DFT results

Task: estimate the ωB97M-V//r²SCAN+rVV10 with a CCSD(T) cluster correction result for the etch step (*O)SiF3 + HF(g) + H2O(g) → *OH + H2O(g) + SiF4(g) (HF breaking the last Si-O back bond, with H2O as the proton's relay; once the site has reacted with 1 HF) on amorphous SiO2 surface bearing 4.1 OH per square nanometre (four-coordinate silicon site, initial bond distances 1.56, 1.57 and 1.57 Å to fluorine and 1.59 Å to oxygen, 1.45 nm² cell) (remark: not checked against measurements; one patch of a glass that a learned potential made; one site of one small amorphous model; the surface is metastable, as it has a lower form).
Answer: co-adsorption energy of both molecules before reaction (negative if bound) -1.15 eV, energy of reaction between the separated reactants and the separated products -0.08 eV, energy of reaction from the isolated reactants to the adsorbed products, without desorption -0.94 eV and combined desorption energy of the two gas-phase products 0.86 eV